First-principles data

r2SCAN gives MgZn2-type ZrRe2 a permittivity at 633 nm (ε1) of -5.1 and a permittivity at 633 nm (ε2) of 37.

r2SCAN gives PdPt2Ga2 (R-3m) an absorption of a small sphere in water (400 to 700 nm) of 21 μm²/μm³ and an absorption of a small sphere in water (700 to 1350 nm) of 4.8 μm²/μm³.

r2SCAN gives Ti8AlC4 (I4/m) an absorption of a small sphere in water (400 to 700 nm) of 14 μm²/μm³ and an absorption of a small sphere in water (700 to 1350 nm) of 6.3 μm²/μm³.

r2SCAN+rVV10 predicts that CaSc2Se4 (P2/m) has a bulk modulus of 52 GPa.

r2SCAN+rVV10 predicts that NaBaNpCl6 (P-31c) has an electron density of states mass of 20 m_e, an effective density of conduction states at 300 K of 2.3e+21 per cm³, a distance to the next conduction band of its spin of 0.00 eV, a hole density of states mass of 21 m_e, an effective density of valence states at 300 K of 2.4e+21 per cm³ and a distance to the next valence band of its spin of 0.00 eV.

r2SCAN gives Sc2Ni5AlB2 (P4/mbm) a states at the Fermi level per eV per atom of its element (Sc 3d) of 0.61, a states at the Fermi level per eV per atom of its element (Ni 3d) of 0.65, a states at the Fermi level per eV per atom of its element (Al 3p) of 0.25 and a states at the Fermi level per eV per atom of its element (B 2p) of 0.40.

r2SCAN predicts that MoRh4Ir (Cmmm) has an elastic constant (C44) of 193 GPa, an elastic constant (C55) of 224 GPa and an elastic constant (C66) of 192 GPa.

r2SCAN predicts that ZrPd3Ge2 (Pmc21) has a states at the Fermi level per eV per atom of its element (Zr 4d) of 1.21, a states at the Fermi level per eV per atom of its element (Pd 4d) of 0.36, a states at the Fermi level per eV per atom of its element (Ge 4s) of 0.035 and a states at the Fermi level per eV per atom of its element (Ge 4p) of 0.41.

r2SCAN predicts that Ba3Pd2Ag7 (R-3m) has a plasma frequency of 3.48 eV, a rms Fermi velocity of 4.60 ×10⁵ m/s, a resistivity times mean free path of 20.6 ×10⁻¹⁶ Ω m², a lowest plasma frequency of 3.36 eV, a highest plasma frequency of 3.71 eV and a resistivity times mean free path along best axis of 18.4 ×10⁻¹⁶ Ω m².

r2SCAN+U predicts that SrCaCoF6 (P-31c) has a bulk over shear modulus of 2.73, a longitudinal sound speed of 5.21 km/s, a transverse sound speed of 2.58 km/s, a mean sound speed of 2.90 km/s, a Debye temperature of 346 K and a minimum lattice thermal conductivity of 0.93 W/(m K).

r2SCAN+U+rVV10 gives Rb3LiCr2Br9 (P-3m1) a site moments (Cr) of 3.27 μB.

r2SCAN predicts that Ta3As (I-4) has a mean interband ε2 from 800 to 2500 nm of 49.

r2SCAN gives TlCdF3 (R3c) an electron effective mass of 0.64 electron masses.

HSE06 predicts that Cs3DyY2S6 (C2/m) (remark: 4f levels left out) has a calculated band gap of 3.04 eV.

r2SCAN gives Y8Ge3PSe4 (R-3m) an electrons per atom (filled shells, Y 4d) of 2.0, an electrons per atom (filled shells, Ge 4s) of 1.3, a band centre from the Fermi level (filled shells, Ge 4s) of -8.20 eV, an electrons per atom (filled shells, Ge 4p) of 3.3, a band centre from the Fermi level (filled shells, Ge 4p) of -1.71 eV and an electrons per atom (filled shells, P 3p) of 4.0.

r2SCAN gives antiperovskite Cr3AsN an interband ε2 (0.5 eV) of 34, an interband ε2 (0.75 eV) of 20, an interband ε2 (1 eV) of 27, an interband ε2 (1.25 eV) of 28, an interband ε2 (1.5 eV) of 23 and an interband ε2 (2 eV) of 18.

r2SCAN gives HgGaAlS4 (I-4) a volume of 22.8 Å³ per atom.

r2SCAN+rVV10 gives La8As3TeSe4 (R-3m) (remark: metallic, and in good metals electrons carry most of the heat) a bulk over shear modulus of 1.81, a longitudinal sound speed of 4.43 km/s, a transverse sound speed of 2.50 km/s, a mean sound speed of 2.78 km/s, a Debye temperature of 268 K and a minimum lattice thermal conductivity of 0.55 W/(m K).

r2SCAN predicts that ordered Zr0.5Ti1.5S3 (P-31c) has a volume of 19.0 Å³ per atom.

r2SCAN gives Ce2RhIn8 (P4/mmm) an elastic constant (C11) of 122 GPa, an elastic constant (C12) of 38.0 GPa, an elastic constant (C13) of 40.4 GPa, an elastic constant (C33) of 116 GPa, an elastic constant (C44) of 42.6 GPa and an elastic constant (C66) of 39.5 GPa.

r2SCAN predicts that CaGeSiO5 (C2/c) has an electron density of states mass of 0.48 m_e, an effective density of conduction states at 300 K of 8.3e+18 per cm³, a distance to the next conduction band of 2.38 eV, a hole mass of 3.1 m_e, a hole density of states mass of 8.0 m_e and an effective density of valence states at 300 K of 5.7e+20 per cm³.

r2SCAN+rVV10 predicts that PH4Br (P4/nmm) has a formation energy of -0.23 eV per atom. Experiment gives it a formation enthalpy of -30.5 kcal/mol (298 K).

r2SCAN+U predicts that NaNpSn2Cl8 (P-1) has a site moments (Np) of 3.71 μB.

r2SCAN predicts that La2(SO4)3 (C2/c) has a bulk modulus of 54 GPa.

r2SCAN predicts that CsK2TcO4 (I-42m) has an electron mass (in the ab plane) of 1.4 m_e and an electron mass (along c) of 4.7 m_e.

r2SCAN predicts that TlIF4 (C2/c) has a formation energy of -1.62 eV per atom.

HSE06 predicts that BaIn2HfF8 (P2/m) has a calculated band gap of 3.04 eV.

r2SCAN predicts that La3N2S (P-3m1) has a mean Bader basin volume (La) of 21.0 Å³, a mean Bader basin volume (N) of 17.3 Å³ and a mean Bader basin volume (S) of 27.0 Å³.

r2SCAN gives CaNiSn4 (Cmcm) a formation energy of -0.28 eV per atom.

r2SCAN gives LiAcAgGe2 (I-4m2) an interband ε2 (3 eV) of 13 and an interband ε2 (5 eV) of 10.

r2SCAN predicts that Tm5Ge3C (P6_3/mcm) has a mean Bader charge (Tm) of 1.57 e, a mean Bader charge (Ge) of -1.92 e and a mean Bader charge (C) of -2.09 e.

r2SCAN gives ZrGeTe (P4/nmm) an elastic constant (C11) of 169 GPa, an elastic constant (C12) of 39.0 GPa, an elastic constant (C13) of 18.8 GPa, an elastic constant (C33) of 21.5 GPa, an elastic constant (C44) of 23.7 GPa and an elastic constant (C66) of 75.3 GPa.